Calculated properties

* tetragonal Fe2Rh4ZnGa (#123): r²SCAN ΔE_f -0.51 eV/atom
* YPt5Si2 (Immm): r²SCAN ΔE_f -0.96 eV/atom
* C15 SrRh2: r²SCAN ΔE_f -0.28 eV/atom
* monoclinic TlLa(CO3)2 (#15): r²SCAN ΔE_f -2.08 eV/atom